the reaction SiH(CH3)3* → Si(CH3)3* + H* on Ir(111) precovered with 7.8 CH3 per nm², 1.03 nm² cell
functional: optB88-vdW//rev-vdW-DF2
remark: the same calculation in rev-vdW-DF2 missed its lab check on clean surfaces' barriers; the barrier may be too high, as the path starts above the reactants' lowest state; the layer rearranges into a higher form than its reference, and a lower one may exist
barrier height from the adsorbed reactant to the transition state: 1.65 eV
transition-state energy referenced to the vapour-phase reactant: 1.22 eV

dissociation of adsorbed Al(CH3)F2 into adsorbed Al(CH3)F and F on Rh(100)
functional: r2SCAN+rVV10//rev-vdW-DF2
remark: the same calculation in rev-vdW-DF2 missed its lab check
barrier height from the adsorbed reactant to the transition state: 0.84 eV
transition-state energy referenced to the vapour-phase reactant: -0.78 eV

reaction CCC* → C2* + C* on Al-terminated D023-ZrAl3(110)
functional: RPBE//rev-vdW-DF2
remark: the surface itself rearranges
barrier height from the adsorbed reactant to the transition state: 2.27 eV

the reaction (CH3)2NNH2* → CH3N(CH2)NH2* + H* on Ru(0001) precovered with 2.0 CH2CHCHCH2 per nm², 1.02 nm² cell
functional: r2SCAN+rVV10//rev-vdW-DF2
remark: the same calculation in rev-vdW-DF2 missed its lab check on clean surfaces' barriers
barrier height from the adsorbed reactant to the transition state: 0.54 eV
transition-state destabilization relative to the clean surface, both energies referenced to the gas (positive = less stable): 0.71 eV

the reaction SiH3N(CH3)2* → N(CH3)2* + SiH3* on Si-terminated tetragonal WSi2(112) precovered with 18.5 W per nm², 1.24 nm² cell
functional: RPBE//rev-vdW-DF2
remark: a pose with a barely broken bond is lower; an adsorbed state may be short-lived; it may split as it lands; the barrier may be too high, as the path starts above the reactants' lowest state; the layer is metastable; further bonds break past the saddle
barrier height from the adsorbed reactant to the transition state: 1.00 eV

breakup of surface-bound Al(CH3)3 into adsorbed Al(CH3)2 and CH3 fragments on the (321) face of molybdenum already carrying 3.6 N(CH3)2 per square nanometer, surface cell area 1.11 nm²
functional: r2SCAN+rVV10//rev-vdW-DF2
remark: the same calculation in rev-vdW-DF2 missed its lab check on clean surfaces' barriers; the layer rearranges into a higher form than its reference, and a lower one may exist; an adsorbed state may be short-lived; it may split as it lands
barrier height from the adsorbed reactant to the transition state: 0.06 eV

adsorbed Al(CH3)Cl → adsorbed Al(CH3) + adsorbed Cl on θ-CuAl2(101) with Al/Cu termination
functional: optB88-vdW//rev-vdW-DF2
remark: the same calculation in rev-vdW-DF2 missed its lab check
barrier height from the adsorbed reactant to the transition state: 0.33 eV

dissociation of AlH(CH3)2* into AlH(CH3)* and CH3* on the Al-terminated RuAl(100) slab precovered by CO at 11.2 per nm², surface cell area 1.07 nm²
functional: RPBE//rev-vdW-DF2
remark: an adsorbed state may be short-lived; the layer rearranges into a higher form than its reference, and a lower one may exist; the barrier may be too low, as DFT didn't follow the whole path; the reactant is unbound in this method, so this means little
barrier height from the adsorbed reactant to the transition state: 3.22 eV

reaction SiCl3OC(CH3)(CHC(CH3)(O))* → acac* + SiCl3* on Ni/Si-terminated NiSi(010) (axes b < a < c), acac: acetylacetonate
functional: RPBE//rev-vdW-DF2
remark: a lower, chelated state may have been missed; the path may rise further; may include a sideways shift of the top layer, which this method favours; only an estimate, as no saddle converged
barrier height from the adsorbed reactant to the transition state: 0.53 eV

the reaction CH2C(CH)N* → CH2CN* + CH* on Al/Cu-terminated η2-CuAl(001) (axes b < c < a)
functional: rev-vdW-DF2
remark: this method missed its lab check; the surface itself rearranges
barrier height from the adsorbed reactant to the transition state: 1.42 eV

AlH2F_ads → AlHF_ads + H_ads on aluminum-terminated Ni2Al3(10-11)
functional: r2SCAN+rVV10//rev-vdW-DF2
remark: the same calculation in rev-vdW-DF2 missed its lab check
barrier height from the adsorbed reactant to the transition state: 0.48 eV
transition-state energy referenced to the vapour-phase reactant: -2.04 eV

dissociation of adsorbed MoO2Br into adsorbed MoOBr and O on Mo/Si-terminated tetragonal MoSi2(110)
functional: rev-vdW-DF2
remark: this method missed its lab check; only an estimate, as no saddle converged
barrier height from the adsorbed reactant to the transition state: 0.33 eV

the reaction Ni(tmeda)(C2H4)Cl* → Ni(tmeda)Cl* + C2H4* on Al-terminated NiAl(100), tmeda: tetramethylethylenediamine
functional: rev-vdW-DF2
remark: this method missed its lab check; a bond is so stretched that an adsorbate may be little more than its pieces; an earlier saddle may be higher; further bonds break past the saddle
barrier height from the adsorbed reactant to the transition state: 0.05 eV

CH3CH2CH3* → CH3CH2CH2* + H* on Co/Si-terminated CoSi2(110)
functional: rev-vdW-DF2
remark: this method missed its lab check
barrier height from the adsorbed reactant to the transition state: 0.99 eV
transition-state energy referenced to the vapour-phase reactant: 0.61 eV

decomposition of SiH3Cl* to SiH2Cl* + H* over silicon-terminated NiSi2(111) with preadsorbed nickel (15.6 atoms/nm²), surface cell area 1.15 nm²
functional: RPBE//rev-vdW-DF2
barrier height from the adsorbed reactant to the transition state: 0.14 eV
activation barrier for the back reaction starting from separately adsorbed products: 0.19 eV
transition-state energy referenced to the vapour-phase reactant: -0.75 eV

the reaction Mo(NH3)P(PF3)2* → Mo(NH3)(PF3)2* + P* on Mo/N-terminated β-Mo2N(001)
functional: r2SCAN+rVV10//rev-vdW-DF2
remark: the same calculation in rev-vdW-DF2 missed its lab check; only an estimate, as no saddle converged
barrier height from the adsorbed reactant to the transition state: 0.15 eV